## O-covered TiN(111) (1 ML O in the sites the next N layer would occupy), 1/3 of the O carrying H, reaction OH* + EtOH → OEt* + H2O (EtOH = ethanol), cell footprint 0.93 nm²
rev-vdW-DF2//r2SCAN+rVV10 results
remark: not checked against measurements
reaction energy (from the separated reactants to the adsorbed products): -0.90 eV
reaction energy (from the separated reactants to the separated products): -0.30 eV
desorption energy of the gaseous product: 0.60 eV

## Al3O3N (amorphous), reaction Al-O + H2O → Al-OH + H-O of one molecule with one Al-O bond, lowest among the bonds of this kind examined
r2SCAN on r2SCAN+rVV10 geometries results
remark: the same calculation in r2SCAN+rVV10 missed its lab check on reaction energies; a learned potential made the glass; the search is unsure in glasses with a metal
reaction energy (from the free gas and the empty glass, negative if favourable): -0.79 eV

## amorphous InGaZnO4 with 6.9×10¹⁴ OH/cm², reaction O-H* + O-Ti(OiPr)3* → (O)2Ti(OiPr)2* + iPrOH (later ligand exchange; following O-H* + Ti(OiPr)4 → O-Ti(OiPr)3* + iPrOH; the grafted Ti is bonded to one O and one OH of the surface), cell cross-section 1.16 nm² parallel to the surface
rev-vdW-DF2//r2SCAN+rVV10 results
remark: not checked against measurements; one patch of a glass that a learned potential made
reaction energy (to the separated products): 0.87 eV
reaction energy (to the adsorbed products, before desorption): 0.08 eV
desorption energy of the gaseous product: 0.79 eV

## splitting of chemisorbed or physisorbed CHCHCHCH into CHCHCH* + CH* on aluminum-terminated θ-CuAl2(001)
RPBE//rev-vdW-DF2 results
remark: not checked against measurements
reaction energy (each species adsorbed separately): -0.67 eV

## dimer-reconstructed Ge(100)-(2×1) surface with each dimer atom capped by one Cl, etch step (*Ge)2(*GeCl)GeCl + Cl(g) → (*Ge)(*GeCl)GeCl2 + *Ge• (Cl• breaking the Ge-Ge back bond), simulation cell with a 1.28 nm² cross-section parallel to the surface
RPBE//r2SCAN+rVV10 results
remark: not checked against measurements; its electronic state is in doubt; without the halogen atom's spin-orbit coupling
reaction energy (from the separated reactants to the product, at the best site found): -0.89 eV

## dimer-reconstructed Si(100)-(2×1) surface with each dimer atom capped by one H, etch step (*Si)2(*SiH)SiF + HF(g) + HF(g) → (*Si)2SiF2 + *SiH2 + HF(g) (HF breaking the Si-Si dimer bond, with a second HF as the proton's relay), simulation cell with a 1.18 nm² cross-section parallel to the surface
ωB97M-V//r2SCAN+rVV10 results
remark: not checked against measurements; other bonds change too
reaction energy (from the separated reactants to the adsorbed products, before desorption): 0.06 eV

## Ru(OH)F4* → RuOF4* + H* on Ru(0001)
RPBE//rev-vdW-DF2 results
remark: this method puts whole depositions too far uphill
reaction energy (each species adsorbed separately): -0.04 eV

## elementary step Ta(NH3)F3* → Ta(NH2)(HF)F2* on the N termination of ε-TaN(10-11)
r2SCAN+rVV10//rev-vdW-DF2 results
remark: this method puts whole depositions too far uphill
reaction energy (each species adsorbed separately): 1.29 eV

## unpassivated clean GaN(11-20) surface, reaction Ge (adatom) + Ga (top layer) → Ge (top layer) + Ga (adatom) (an adatom's exchange into the top layer), cell cross-section 1.14 nm² parallel to the surface
rev-vdW-DF2//r2SCAN+rVV10 results
remark: not checked against measurements
reaction energy: -0.53 eV

## cyclo[C(CHC)CCHCHCH]* → cyclo[C(CHC)CCCHCH]* + H* on the Al-terminated (100) surface of RuAl
optB88-vdW//rev-vdW-DF2 results
remark: not checked against measurements
reaction energy (each species adsorbed separately): 0.32 eV

## amorphous SiO2 with 4.1 OH per 100 Å² of surface, reaction O-H* + Mo(PhEt)2 → O-Mo(PhEt)(PhEt·H)* (Mo(PhEt)2 = bis(ethylbenzene)molybdenum), cell footprint 1.45 nm²
r2SCAN+rVV10 results
remark: not checked against measurements; one patch of a glass that a learned potential made; the slab has a lower form
reaction energy (from the separated reactants to the adsorbed products, with the surface annealed): -1.13 eV

## the reaction SiI2CH2CHCH2* → SiICH2CHCH2* + I* on Ni/Si-terminated NiSi(111)
RPBE//rev-vdW-DF2 results
remark: not checked against measurements; the surface itself rearranges
reaction energy (each species adsorbed separately): -0.63 eV

## scission of surface-bound PtCl into adsorbed Pt and Cl on the Si-terminated (011) plane of PtSi (Miller indices referred to axes with b < a < c)
RPBE//rev-vdW-DF2 results
remark: this method puts whole depositions too far uphill
reaction energy (each species adsorbed separately): -0.03 eV

## CH3N* → CH3* + N* on Rh(111)
r2SCAN+rVV10//rev-vdW-DF2 results
remark: not checked against measurements; the slab's lower magnetic state isn't used
reaction energy (each species adsorbed separately): 0.16 eV

## surface reaction CH3CH(C)NCHC(ads) + O(ads) → CH3C(C)NCHC(ads) + OH(ads) on Ni(111)
optB88-vdW//rev-vdW-DF2 results
remark: not checked against measurements
reaction energy (each species adsorbed separately): -0.26 eV

## CH3Cl* → CH3* + Cl* on Mo(110)
rev-vdW-DF2 results
remark: not checked against measurements
reaction energy (each species adsorbed separately): -2.51 eV

## the reaction SiICH2CHCH2* → CH2CHCH2* + SiI* on Co/Si-terminated CoSi(100)
rev-vdW-DF2 results
remark: not checked against measurements
reaction energy (each species adsorbed separately): 0.21 eV

## Br-loss step HfNBr(a) → HfN(a) + Br(a) on the Hf/N-terminated HfN(100) slab
RPBE//rev-vdW-DF2 results
remark: this method puts whole depositions too far uphill; the program warned about an electronic state
reaction energy (each species adsorbed separately): 0.25 eV

## dissociation of SiI2OCH(CH2N(CH3)2)(CH3)* into SiIOCH(CH2N(CH3)2)(CH3)* and I* on Ni-terminated δ-Ni2Si(100) (cell axes b < a < c)
r2SCAN+rVV10//rev-vdW-DF2 results
remark: not checked against measurements
reaction energy (each species adsorbed separately): -0.48 eV

## reaction SiOCH(CH3)2* → CH3CH(CH3)O* + Si* on Si-terminated C54-TiSi2(111)
rev-vdW-DF2 results
remark: not checked against measurements; the surface itself rearranges
reaction energy (each species adsorbed separately): -0.02 eV

## elementary step cyclo[CCH2CH2CHCHCH2CH2CH]* → cyclo[CCH2CH2CHCCH2CH2CH]* + H* on the Ir(111) surface
optB88-vdW//rev-vdW-DF2 results
remark: not checked against measurements
reaction energy (each species adsorbed separately): -0.37 eV

## HfAl2O5 (amorphous), reaction Hf-O + HF → Hf-F + H-O of one molecule with one Hf-O bond, one Hf–O bond (2.12 Å, chosen for a low saddle-point energy), Hf under attack 6-fold coordinated by O, leaving O shared by 2 Al and 1 Hf at 100° and 106° to the bond
PBE0-D3(BJ) on r2SCAN+rVV10 geometries results
remark: the same calculation in r2SCAN+rVV10 missed its lab check on reaction energies; a learned potential made the glass; the search is unsure in glasses with a metal; the molecule falls apart with no barrier; the attacked bond doesn't fully break
reaction energy (from the free gas and the empty glass, negative if favourable): -0.52 eV

## Al(C2H5)* → Al* + C2H5* on the Al/Ni-terminated NiAl(110) surface
RPBE//rev-vdW-DF2 results
remark: this method puts whole depositions too far uphill
reaction energy (each species adsorbed separately): 1.52 eV

## amorphous Si3N4 with 4.3 NH2 and 4.3 NH per nm², reaction N-H* + TaCl5 → N-TaCl4* + HCl, 1.16 nm² cell
optB88-vdW//r2SCAN+rVV10 results
remark: not checked against measurements; its edge-sharing tetrahedra may be unusually reactive; one patch of a glass that a learned potential made; the slab has a lower form
reaction energy (from the separated reactants to the separated products): -0.73 eV